{"compound": "Sn-decorated Σ9 [1-10] (221) symmetrical tilt GB in CsCl-type NiAl (Sn on Ni sites)", "system": "1.35 solute atoms per nm²", "method": "r2SCAN", "remark": "a lower structure may exist", "shortest Sn-Ni distance [Å]": 2.49, "shortest Sn-Al distance [Å]": 2.62, "Bader charge of the Sn solute [e]": -1.05, "expansion normal to the boundary, relative to the clean one [Å]": 0.18}